The (010) facet of Y2ScZr3N6 (C2/m) (14.7 Å film) was studied in HISS+SOC, where its average DOS within approximately ±0.2 eV of the Fermi level equals 0.308 states/eV per atom.

Cu substituting for Fe (Cu(Fe)) (14-fold site) in VFe4Al3 (P4/mmm) (1 in 16) was studied in DFT-PBEsol, where its average DOS within approximately ±0.4 eV of the Fermi level equals 0.797 states/eV per atom, its spin polarisation of the electronic states near the Fermi level equals -36.60 % and its maximum local spin moment equals 0.673 μB.

Within DFT (r2SCAN), Au substituting for Ag (AuAg) in YAg2Al (Fm-3m) (1 in 32) is found to have an a-axis lattice constant of 6.803 angstrom, an average bond length at the dopant site (8 nearest neighbors) of 2.920 angstrom and a volume change per atom of 0.009 %.

Within r²SCAN+rVV10, the (100) facet of MgMnCu2S4 (I-42m) (13.3 Å film) is found to have a work function Φ of 5.46 eV.

WInO4 (Cmmm) was studied in SevenNet-0 (machine-learned potential) (remark: doubtful: it relaxed to a cell whose proportions differ from the given one's by over 8%), where its minimum optical phonon frequency ω_min at the Γ point (imaginary modes negative) equals 100.7 1/cm.

Within MS-PBEl, the (001) facet of Pd3AuCu (C2/c) (8.9 Å film) is found to have an average DOS within approximately ±0.2 eV of the Fermi level of 1.156 states/eV per atom.

Within PET-MAD-S 1.6 (machine-learned potential), Y2Cu3Al2 (C2/m) is found to have a ΔHf of -0.36 eV/atom.

Within hybrid DFT (HSE06), a neutral Li-on-Te antisite defect (LiTe) in a sheet of Li2TeI6 (63-atom cell) is found to have a total magnetization of the cell of 3 μB and a maximum local spin moment of 0.376 μB.

Rh2In2Sn (P4/mbm) was studied in MACE-MPA-0 (machine-learned potential), where its G_VRH equals 15.17 GPa, its VRH Young's modulus equals 43.43 GPa, its elastic constant C11 equals 107.8 GPa, its elastic constant C12 equals 103.7 GPa, its elastic constant C13 equals 103.8 GPa and its elastic constant C33 equals 120.1 GPa.

The (0001) facet of Ru (R-3m) (17.1 Å film) was studied in PET-MAD-S 1.6 (machine-learned potential), where its surface formation energy equals 2.60 J/m2.

Within r²SCAN+SOC, the (10-10) facet of CaBi (P63/mmc) (16.8 Å film) is found to have a calculated bandgap energy of 0.00 eV.

The neutral Cu vacancy (VCu) in CuAsSe (Pnma) (24-atom cell, from the pure elements) was studied in vdW-DF-C09, where its formation enthalpy equals -0.14 eV.

Within WC, Lu substituting for Sn (LuSn) in ilmenite CdSnO3 (R-3) (1 in 8) (remark: doubtful: it includes the strain energy of another functional's geometry) is found to have a substitutional energy of -2.87 eV.

The (100) surface of Fe2Pt4Pd3 (C2/m) (8.2 Å film) was studied in DFT-PBEsol, where its work function Φ equals 4.82 eV.

Within hybrid DFT (HSE06), SnGe4SSe4 (R3m) is found to have an atomic volume of 23.8 Å³/atom.

Zn substituting for Al (ZnAl) in AgAl (Fd-3m) (1 in 16) was studied in rMS-RPBEl, where its average DOS within approximately ±0.4 eV of the Fermi level equals 0.348 states/eV per atom.

The (101) surface of Tl2SeI4 (I4/mmm) (5.9 Å film) was studied in DFT (r2SCAN), where its ionization energy equals 5.56 eV.

Within HSE03, the (10-10) facet of Zr3Co2PtAl3 (P-62m) (18.0 Å film) is found to have a work function Φ of 3.78 eV.

The (010) facet of Cu2ZnSiSSe3 (Cm) (7.7 Å film) was studied in hybrid DFT (HSE06), where its nearest-neighbor distance averaged over all atoms equals 2.259 angstrom, its extent of the slab's atomic coordinates along the surface normal equals 8.039 angstrom and its minimum atomic pair distance r_min equals 2.163 angstrom.

Within N12-SX, the (010) surface of CdNiF4 (Cmmm) (10.4 Å film) is found to have a magnetic moment of 0.33 μB/atom.

Within DFT-PBEsol, Si substituting for Al (SiAl) (site 1 of 2) in Ga3Al2BAs6 (P3m1) (1 in 6) is found to have a substitutional energy of 1.46 eV.

The (100) facet of RbMgAgTe2 (I-4m2) (6.7 Å film) was studied in SOGGA, where its ionization energy equals 3.54 eV.

Within PET-OMAD-S (machine-learned potential), Cl substituting for C (ClC) (next to 3 Hf and 3 Zr) in Hf3Zr2C2N3 (Cm) (1 in 6) is found to have a substitutional energy of 1.44 eV.

The (100) facet of HfNiGe2 (P4/nmm) (3.8 Å film) was studied in hybrid DFT (HSE06), where its work function Φ equals 4.59 eV.